Computed values

Calculations on In0.1875Ga0.8125As/In0.6875Al0.3125P on a (001) InP substrate with HSE06 + SOC yield a conduction band offset (In0.6875Al0.3125P relative to In0.1875Ga0.8125As) of 0.630 eV, a valence band offset (In0.1875Ga0.8125As relative to In0.6875Al0.3125P) of 0.578 eV, a theoretical energy gap of In0.1875Ga0.8125As of 0.626 eV and a theoretical energy gap of In0.6875Al0.3125P of 1.83 eV.

With HSE06 + SOC, we obtain for In0.75Ga0.25As/In0.5Ga0.5As0.1875P0.8125 on a (001) In0.5Al0.5As substrate a conduction band offset (In0.5Ga0.5As0.1875P0.8125 relative to In0.75Ga0.25As) of 0.538 eV, a valence band offset (In0.75Ga0.25As relative to In0.5Ga0.5As0.1875P0.8125) of 0.276 eV, a theoretical energy gap of In0.75Ga0.25As of 0.450 eV and a theoretical energy gap of In0.5Ga0.5As0.1875P0.8125 of 1.26 eV.

With a dielectric-dependent hybrid + SOC, we obtain for BaTiO3/Ba0.5Pb0.5TiO3 on a (001) Ba0.5Pb0.5TiO3 substrate (remark: this method failed a lab check: barrier for electrons) a conduction band offset (Ba0.5Pb0.5TiO3 relative to BaTiO3) of 0.0331 eV.

Calculations on Zn0.1875Cd0.8125Se/Cd0.5Mg0.5S0.25Se0.5Te0.25 on InP(001) with HSE06 + SOC yield a conduction band offset (Cd0.5Mg0.5S0.25Se0.5Te0.25 relative to Zn0.1875Cd0.8125Se) of 0.557 eV, a theoretical energy gap of Zn0.1875Cd0.8125Se of 1.46 eV and a theoretical energy gap of Cd0.5Mg0.5S0.25Se0.5Te0.25 of 1.86 eV.